First-principles data

- Ga2Zn2Ti3 (#65): r2SCAN volume 15.2 Å³/atom
- Al4PtCoY2 (#38): r2SCAN volume 18.5 Å³/atom
- ordered NaInTe0.5S1.5 (#5): r²SCAN+rVV10 volume 28.0 Å³/atom
- La2PdPtSn4 (Pm): r2SCAN volume 25.3 Å³/atom